Formula, Case, Functional, Remark, Result
Bi interstitial in a-Al₂O₃, "charge -1, Fermi level at mid-gap, mean over cells' lowest sites", r2SCAN+rVV10 on r2SCAN geometries, not checked against measurements; a learned potential made the glass, solution energy (against bulk Bi) 4.21 eV; solution energy (against a free Bi atom) 1.67 eV
centrosymmetric orthorhombic (Pbcn) HfO₂ with Lu dopants on 6.25% of the metal sites and dopant-compensating vacancies on 1.56% of the O sites, "stress-free, one quasi-random Hf30Lu2O63 cell", r2SCAN+rVV10, not checked against measurements, shortest edge of the pseudocubic cell 4.955 Å; middle edge of the pseudocubic cell 5.192 Å; longest edge of the pseudocubic cell 5.640 Å
corundum (aluminum(III) oxide), "Si on the Al site neighboring a native O interstitial, charge -1, atom: O with 4 Al at 1.86 to 1.97 Å and 3 O at 2.16 to 2.28 Å, part of the defect", HSE06 ΔSCF on r2SCAN geometries, such values missed their lab check, core-level O 1s binding-energy shift (relative to the perfect crystal) -1.69 eV
Σ29 (423)[11-2] symmetric tilt grain boundary in bcc Mo, -, GGA-PBEsol, not checked against measurements, work of separation 4.80 J/m²
"Be–Se pair (neutral atoms, isolated)", "lowest electronic state found, relative to the separate atoms", scalar-relativistic LDA, not checked against measurements, interaction energy (0.1 Å apart) 9492.3 eV; interaction energy (0.125 Å apart) 6581.0 eV; interaction energy (0.15 Å apart) 4758.2 eV; interaction energy (0.2 Å apart) 2708.2 eV; interaction energy (0.25 Å apart) 1690.1 eV; interaction energy (0.3 Å apart) 1137.6 eV
surface step Al(C₂H₅)₃* + ScI₃* → Al(C₂H₅)₃I* + ScI₂* on the Al/Sc-terminated (111) face of Al₃Sc, -, harmonic transition-state theory on r2SCAN+rVV10//rev-vdW-DF2, the same calculation in rev-vdW-DF2 missed its lab check on barriers, "log10 of the forward rate constant in s⁻¹ (200 °C, per site at unit coverages) -2.2; log10 of the forward rate constant in s⁻¹ (300 °C, per site at unit coverages) 0.5; log10 of the forward rate constant in s⁻¹ (400 °C, per site at unit coverages) 2.3; log10 of the backward rate constant in s⁻¹ (300 °C, per site at unit coverages) 9.5"
gaseous Al(CH2SiMe3)Cl2, name: dichloro(trimethylsilylmethyl)aluminium, B2GP-PLYP-D3(BJ)//ωB97X-D3(BJ), not checked against measurements, adiabatic ionization energy (the cation is rearranged) 9.02 eV; adiabatic electron affinity 0.87 eV; anion vertical detachment energy 1.96 eV
amorphous oxide of In and Ga in the atomic ratio 1:2, "O atom (bonded to 2 In and 1 Ga; 3.13 Å from the defect) at interstitial H (charge -1; as a hydroxyl; nearest metals Ga at 2.4 Å, In at 2.5 Å, In at 2.8 Å, Ga at 2.9 Å and Ga at 3.0 Å)", r²SCAN, "such values missed their lab check; a learned potential made the glass; it may ionize in a larger cell; metals trap two of the electrons, and in HSE06 such forms are almost never as stable as charge +1", quadrupole coupling C_Q of ¹⁷O 5.14 MHz; field-gradient asymmetry η 0.44
α-cristobalite SiO₂(101) surface with 4.9 single silanol groups per nm², "Si atom (in a molecule with no bond to the surface; bonded to O and 3 C) of intact adsorbed SiMe3(OEt), coverage 0.61 per nm²", HSE06 ΔSCF on r2SCAN+rVV10 geometries, "its lab check passed, but had no case like this", "core-level Si 2p3/2 binding energy (from the vacuum level of the adsorbate-free surface, calibrated to one measured line) 106.43 eV; core-level Si 2p3/2 binding-energy shift (relative to the substrate's own line) -2.26 eV"
the gas-phase dissociation FeCpH → FeCp + H, -, r2SCAN-D4//ωB97X-D3(BJ), not checked against measurements; a ground state's spin is unsure, bond dissociation energy at 0 K 3.09 eV
gas-phase dissociative ionization e⁻ + Sb(OMe)3 → Sb(OMe)2⁺ + OCH3 + 2 e⁻, -, ωB97M-V//ωB97X-D3(BJ), not checked against measurements, thermochemical threshold energy at 0 K 10.20 eV
"hydroxylated wurtzite ZnO(0001), with 5.6 bridging OH per nm²", "reaction O-H* + O-GaEt2* → (O)2GaEt* + C2H6 (later ligand exchange; following O-H* + GaEt3 → O-GaEt2* + C2H6; the grafted Ga is bonded to one O and one OH of the surface), 1.08 nm² cell", transition-state theory on RPBE//r2SCAN+rVV10, r2SCAN+rVV10 missed its lab check on barriers; may be largely strain; the polar slab has an unscreened field, log10 of the rate constant of crossing the barrier in s⁻¹ (100 °C) 0.0; log10 of the rate constant of crossing the barrier in s⁻¹ (200 °C) 2.7; log10 of the rate constant of crossing the barrier in s⁻¹ (300 °C) 4.5; log10 of the rate constant of crossing the barrier in s⁻¹ (400 °C) 5.7
monoclinic hafnium(IV) oxide, "Er on the Hf site, in the growth that favours it most, with chemical potentials relative to the elements of -8.1 eV for Er and -9.21 eV for Hf", r2SCAN with HSE06 band edges, the guest's 4f shell is frozen; not checked against measurements, formation energy with Fermi level at valence band top (charge +1) 1.39 eV; formation energy with Fermi level at valence band top (charge -1) 2.64 eV; formation energy with Fermi level in mid gap -0.20 eV
SrHfO₃ crystallized as a defect pyrochlore, "stress-free, space group Fd-3m", HSE06 on r2SCAN+rVV10 geometries, not checked against measurements; the defect-pyrochlore cell's phonons weren't tested, theoretical band gap 1.3 eV
a-InGaZnO₄ obtained at a quenching rate of 3 K ps⁻¹, "In atom (bonded to 5 O; 2.67 Å from the defect) at interstitial H (charge -1; as a hydroxyl; nearest metals Ga at 2.3 Å, Ga at 2.5 Å, In at 2.7 Å, In at 2.9 Å and Ga at 2.9 Å)", HSE06 on r2SCAN geometries, "such values missed their lab check, which had only other elements; a learned potential made the glass; it may ionize in a larger cell; metals trap two of the electrons, and in HSE06 such forms are almost never as stable as charge +1; includes a lasting rearrangement of the glass", quadrupole coupling C_Q of ¹¹⁵In 149 MHz
"amorphous mixed oxide of indium, gallium and zinc in the atomic proportions 3:1:1", "O atom (bonded to 1 In, 1 Ga and 1 Zn at 1.86 to 2.14 Å), defect-free, quenched sample 1", LAK on r2SCAN geometries, such values missed their lab check; a learned potential made the glass, quadrupole coupling C_Q of ¹⁷O 3.11 MHz